HSE12s gives In2GaAlN4 (P-42m) a calculated E_g of 2.03 eV.
DFT-LDA gives IrRhCdPb (F-43m) a softest optical mode frequency at q = 0 (negative if unstable) of 117.4 1/cm.
DFT (PBEsol) predicts that cubic Cr3Ga (No. 225) has a density of states within about 0.2 eV of the Fermi energy of 0.511 states/eV per atom, a Fermi-surface average of v_F of 2.172 10⁵ m/s, a spin polarization near the Fermi level of -8.43 % and a largest on-site spin moment of 1.932 Bohr magnetons.
DFT-LDA gives Ta3NbPt4 (Fmm2) a density of states within about 0.4 eV of the Fermi energy of 0.777 states/eV per atom.
DFT (PBEsol) gives SbInF6 (R-3) a CBM effective mass of 0.58 m_0.
PET-OMat-S (machine-learned potential) gives Cd2SSe (R3m) (+3% biaxial strain in the (0001) plane) an E(ε) − E(0) of 12.87 meV per atom and an average in-plane stress (σ_xx + σ_yy)/2 (tensile > 0) of 2.401 GPa.
PET-OMAD-S (machine-learned potential) gives orthorhombic TaMo2 (No. 63) a compression modulus of 235 GPa.
BEEF-vdW gives orthorhombic Rh3PtAl4 (No. 47) (at 1.5 GPa) an atomic volume of 13.8 Å³/atom.